DFT results

At the rev-vdW-DF2 level, the reaction NiCp(NO)* + H* → Ni(NO)* + CpH* on Si-terminated NiSi2(111) (remark: a much lower path may exist) shows a dTS(Ni-C), breaking bond of 2.31 Å, a forming C-H bond distance at the TS of 1.60 Å, a ν_imag of the transition state (magnitude, slab frozen) of 404 cm⁻¹, a total net Bader charge of the adsorbed species in the TS geometry of -1.04 e and a ΔZPE‡ (forward) of -0.12 eV.
According to rev-vdW-DF2, the reaction Ni(CH2CHCH)(Cp)* → Ni(Cp)* + CH2CHCH* on Ni-terminated δ-Ni2Si(100) (axes b < a < c) has a dTS(Ni-C), breaking bond of 2.66 Å, a ν_imag of the transition state (magnitude, slab frozen) of 112 cm⁻¹, a total net Bader charge of the adsorbed species in the TS geometry of -0.80 e and a ΔZPE‡ (forward) of -0.04 eV.
At the rev-vdW-DF2 level, Ni(CH2CHCH2)(CH2CHCH)* → Ni(CH2CHCH2)* + CH2CHCH* on Al/Ni-terminated NiAl(110) (remark: the saddle has no imaginary mode on a rigid slab) shows a dTS(Ni-C), breaking bond of 2.72 Å, a total net Bader charge of the adsorbed species in the TS geometry of -1.88 e and a ΔZPE‡ (forward) of -0.06 eV.
According to rev-vdW-DF2, the reaction NiO(Cp)* → NiO* + (Cp)* on Ni(111) has a dTS(Ni-C), breaking bond of 2.97 Å, a ν_imag of the transition state (magnitude, slab frozen) of 48 cm⁻¹, a total net Bader charge of the adsorbed species in the TS geometry of -0.94 e and a ΔZPE‡ (forward) of -0.02 eV.